Computed values

Formula	Symmetry	Case	Functional	Remark	Surface energy per unit area [J m⁻²]
In₁₆PbGe₇Te₃₂ (112)	I4̄	-	DFT-r2SCAN	may be polar	0.26
Zn₂HgSe₃ (130)	Imm2	-	DFT-r2SCAN	-	0.41
InY₂ (011)	Pnma	-	DFT-r2SCAN	-	1.18
Rh₃Ca₂Ge₅ (010)	Ibam	-	DFT-r2SCAN	-	1.00
NiLa₄O₈ (111)	Cmmm	no spin	r2SCAN+U+rVV10	-	1.26
SrNdCuS3	Pnma	(001) surface	DFT-r2SCAN	-	0.71
perovskite calcium manganese oxide (010)	Pnma	-	r2SCAN+U+rVV10	may be polar	1.67
Sn₁₅AlO₃₂ (001)	Fmmm	-	DFT-PBEsol	-	1.11
dimolybdenum trioxide (Mo₂O₃)	R3̄c	(011̄2) facet	r2SCAN+U	-	1.54
Co₂TaB₂ (311̄)	C2/m	-	DFT-r2SCAN	-	2.44
GaZr₃C₄ (310)	Pm3̄m	-	DFT-r2SCAN	-	1.44
mercury(II) chromate (HgCrO₄)	Cmcm	(111) facet, no spin	DFT-r2SCAN	-	0.34
Ge₄Te₃S (121̄)	P2/c	-	r2SCAN+rVV10	-	0.34
MnP-type PdGe	Pnma	(111) surface	RPBE	-	0.80
Zn₃RuCa₂ (011̄2)	R3̄m	-	DFT-r2SCAN	-	1.01
Au₆PtBa₁₂ (110)	Im3̄	-	DFT-r2SCAN	perhaps lowered by a distortion	0.29
Sr₂O₂F₂ (001)	C2/m	-	DFT-r2SCAN	-	0.46
Ga₈Ag₇LiO₁₆ (102̄)	P1	-	DFT-r2SCAN	-	1.04
In₂Eu (101̄2)	P6₃/mmc	-	DFT-r2SCAN	-	0.78
TaNb2C3	Immm	(105) surface	DFT-r2SCAN	-	1.99
AlCu₄Ce (010)	Cmmm	-	DFT-r2SCAN	-	1.35
BiLaO₄ (100)	P2₁/c	-	r2SCAN+rVV10	-	1.03
Pt8(SO4)7(SeO4)	C2	(22-1) surface	DFT-r2SCAN	may be polar	0.45
BaMg4Si3	P4/mmm	(112) surface	DFT-PBEsol	-	0.87
Zr₁₅CrPb₁₆O₄₈ (210)	P1	-	DFT-r2SCAN	-	1.18
MgBa₂AsP (150)	Cmc2₁	-	DFT-r2SCAN	-	0.65
Fe7Co4Ga	C2/m	(001) surface	DFT-r2SCAN	-	2.36
BeGeSb2	I-42d	(114) surface	DFT-r2SCAN	-	0.75
Al₁₀Fe₂Ce (010)	Cmcm	-	DFT-r2SCAN	-	1.35
ZnNi₂La₂ (011)	Immm	no spin	DFT-r2SCAN	-	0.82
Sc3CuAl3Ge2	P-62m	(21-30) surface	DFT-r2SCAN	-	1.34
ReWTa₂ (110)	Fm3̄m	-	DFT-r2SCAN	-	3.32